Computed values

orthorhombic boron oxide (space group No. 60) | DD-r²SCANH | calculated electronic band gap 12.72 eV; vs experimental value: B2O3 (phase not stated): band gap = 9.0 eV
monoclinic mercury(II) molybdate (space group No. 15) | r²SCAN+rVV10 | calculated electronic band gap 2.44 eV
orthorhombic sodium bismuth titanate (space group No. 26) | an optimally tuned hybrid with spin-orbit coupling | calculated electronic band gap 3.79 eV; vs experimental value: Na0.5Bi0.5TiO3 (alloy, R3c): optical gap = 3.03 eV (ceramic, direct-gap Tauc extrapolation, UV-visible Tauc plot)
GdTeS (space group Cmce) | PBE | calculated electronic band gap 0.27 eV